crystal, theory, remark, result
elementary step Rh(C₂H₅)Cl₂* + * → RhCl₂* + C₂H₅* on Rh(111), harmonic transition-state theory on r2SCAN+rVV10//rev-vdW-DF2, the same calculation in rev-vdW-DF2 missed its lab check on barriers; the slab's lower magnetic state isn't used, "log10(k1/s⁻¹), forward step, T = 200 °C 7.3; log10(k1/s⁻¹), forward step, T = 300 °C 8.2; log10(k1/s⁻¹), forward step, T = 400 °C 8.8; log10(k_rev/s⁻¹) at 300 °C, per site at unit coverages 7.5"
Ti(NH₂)Br₃(ads) → TiBr₃(ads) + NH₂(ads) on mixed-terminated (N/Ti) TiN(100), RPBE//rev-vdW-DF2, -, "ETS − EIS, with the adsorbed reactant as initial state 1.60 eV"